Computed values

A surface Ir atom (bonded to 9 Ir, and to I of the adsorbate; 1.2 Å below the adsorbate-free surface's top heavy atom) beside intact adsorbed HI on Ir(111)-(2×2) with 0.25 ML of O in fcc sites (coverage 0.98 per nm²) was studied in r2SCAN ΔSCF on r2SCAN+rVV10 geometries (remark: its lab check passed, but had no case like this; at best metastable, as a reacted form is lower), where its core-level Ir 4f7/2 binding energy (from the Fermi level, calibrated to one measured line) equals 60.38 eV, its core-level Ir 4f7/2 binding-energy shift (relative to the substrate's own line) equals -0.42 eV, its initial-state part of the Ir 4f7/2 shift (relative to the substrate's own line) equals -0.51 eV and its final-state (screening) part of the Ir 4f7/2 shift (relative to the substrate's own line) equals 0.09 eV.
the gas-phase reaction Rh(C5Me5)(CO)2 + NH3 → Rh(NH2)(CO)2 + C5Me5H was studied in PBE0-D3(BJ), where its magnitude of the transition state's imaginary frequency equals 367 cm-1, its N-H distance in the transition state (breaking bond) equals 1.536 Å, its Rh-C distance in the transition state (breaking bond) equals 3.269 Å, its C-H distance in the transition state (forming bond) equals 1.215 Å and its Rh-N distance in the transition state (forming bond) equals 2.057 Å.
a 6-atom Cu cluster on Ge(100)-(2×1):H with one H on each dimer atom (lowest form found, unreacted with the surface) was studied in PBEsol (remark: the same calculation in r2SCAN+rVV10 missed its lab check; a larger cell may hold a lower, longer shape; rests on an intact structure that is metastable against reacting with the surface), where its energy per atom relative to the bulk metal equals 1.12 eV, its binding energy per atom against free atoms (positive if bound) equals 2.96 eV, its energy to split into adsorbed clusters of 4 and 2 atoms equals 1.46 eV and its energy to split into adsorbed clusters of 3 and 3 atoms equals 1.60 eV.
Within LC-ωPBE-D3(BJ)/SMD//B3LYP-D4 with no outer waters, the aqueous conversion of [In(C5H10NO2S)(H2O)4]²⁺ (pentagonal bipyramidal, singlet, ligand bound by 1 amine N, 1 carboxyl O and 1 thioether S) to [In(C5H10NO2S)(H2O)3]²⁺ (octahedral, singlet, ligand bound by 1 amine N, 1 carboxyl O and 1 thioether S) (balanced by liquid water; ligand, in any protonation state: L-methioninate) (remark: not checked against measurements) is found to have a standard Gibbs energy change at 25 °C of -15.4 kJ/mol.